DFT results

Calculations on a Mg vacancy defect (VMg) in olivine-type Mg2GeS4 (4c site (0.23, 0.25, 0.5), most favorable growth conditions for this defect) with r²SCAN with HSE06 band edges (remark: further charges may be stable) yield a defect formation energy at mid-gap of 1.34 eV. Calculations on the (010) surface plane of BGSe (BaGa4Se7) (space group Pc) (terminated by half a plane of Se, with BaGaSe beneath, from the bulk band edges) with DFT-HSE06 yield an EA of 3.21 eV. With DFT-HSE06, we obtain for the (110) surface of CuC4ONH7Cl (space group C2/m) (ending in O over H, from the bulk band edges) an EA of 2.12 eV. Calculations on a (0001)-oriented Sr5Nb4O15 surface (space group P-3c1) (Sr-terminated, with 3 O beneath, from the bulk band edges) with DFT-HSE06 yield a valence band maximum below the vacuum level of 6.37 eV.